Simulation summary

Crystal & System & Theory & Remark & q_Bader of the reacting Si atom at the transition state [e] & q_Bader of the reacting Hf atom at the transition state [e] \\
\hline
amorphous SiO₂ surface with an OH density of 4.1 nm⁻² & reaction O-[C3H9Si]* + HfCp(OMe)3 → O-Hf(C5H5)(OMe)2* + [C3H9Si]OMe (HfCp(OMe)3 = (cyclopentadienyl)trimethoxohafnium) at a full inhibitor layer of (dimethylamino)trimethylsilane (bound by SiMe3(NMe2) + H* → SiC3H9* + C2H7N; 2.8 per nm²), 1.45 nm² cell & r2SCAN+rVV10 & one patch of a glass that a learned potential made; the slab has a lower form & 2.99 & 2.56 \\